DFT-PBEsol predicts that Mg2HgZnS4 (I-42m) has a calculated direct band gap of 1.694 eV.
DFT-HSE06 predicts that the (100) surface of Cu2GaAsSe4 (I-42m) (5.7 Å film) has a calculated direct band gap of 0.573 eV.
DFT-HSE06 gives orthorhombic Cd3HgS4 (cadmium mercury sulfide) (Pmn2_1, orthorhombic) a calculated direct band gap of 1.744 eV.
DFT-HSE06 gives the (100) surface of Ba2ThAg2Se5 (C2/m) (12.7 Å film) a calculated direct band gap of 2.008 eV.
DFT-HSE06 predicts that monoclinic Ga2InAs2Sb (Cm, monoclinic) has a calculated direct band gap of 0.575 eV.
DFT-HSE06 gives the (100) face of tetragonal SrZnSb2 (strontium zinc antimonide) (I4/mmm, tetragonal) (4.4 Å thick layer) a calculated direct band gap of 0.842 eV.
DFT-HSE06 predicts that tetragonal PdCs2I2Cl4(100) surface (I4/mmm, tetragonal) (16.1 Å thick layer) has a calculated direct band gap of 2.011 eV.
DFT (LDA) gives the (001) face of cubic KSbF6 (potassium hexafluoroantimonate(V)) (Fm-3m, cubic) (13.6 Å thick layer) a calculated direct band gap of 5.191 eV.
HISS gives the (100) surface of K3OBr (P4/mbm) (10.9 Å film) a calculated direct band gap of 2.026 eV.
DFT-HSE06 predicts that monoclinic AgOF(010) surface (C2/m, monoclinic) (9.6 Å thick layer) has a calculated direct band gap of 0.746 eV.
rVV10 gives a free-standing 2D crystal of monoclinic GaAl2Te3 (gallium aluminum telluride) (C2/m, monoclinic) (2L) a calculated direct band gap of 1.460 eV.
DFT-HSE06 gives brookite titania (Pbca, orthorhombic) a calculated direct band gap of 3.795 eV. Measurements on it find a band gap of 3.23 eV (brookite).